Computed values

When BaCu2SnS4 [I222] (at 2 GPa) is calculated with HSE06, the longest Ba–X distance (X = first-shell neighbor) is 3.247 angstrom and the volume change is -5.818 %.